Computed values

crystal; space group; system; functional; result
AgCdVO4; Pnma; start: HSE06; G₀W₀@HSE06; "minimum direct energy gap Eg from HSE06-based G₀W₀ 4.18 eV; Eg^dir − Eg (HSE06+G0W0) 0.09 eV"
Ti6Ga2O; C2/m; no spin; r2SCAN; "density 5.57 g/cc; crystal binding energy relative to isolated atoms 5.04 eV/atom; density of states at the Fermi level 0.706 per eV per atom"
HgMg2Se3; Cc; -; r2SCAN; "density 4.93 g/cc; decomposition energy (negative if stable) 14 meV per atom; crystal binding energy relative to isolated atoms 2.97 eV/atom"
Al6PdSr(101) slab; P4/mmm; -; r2SCAN; E_vac − EF 3.3 eV
Mg4O5V; C2/m; -; HSE06; net magnetization 0.0 μB/atom
CoSi3Th; I4mm; -; r2SCAN; incompressibility 140 GPa
In2Na2S6Si(110) slab; Cc; -; r2SCAN+rVV10; specific surface energy 0.5 J/m2
SeTe; P1; As interstitial; the study of a defect (r2SCAN+rVV10, against HSE06's band edges); "defect formation enthalpy at mid-gap EF under the growth conditions most favourable to the defect 1.66 eV; formation energy of the interstitial with the Fermi level at midgap, referenced to the pure element 1.33 eV"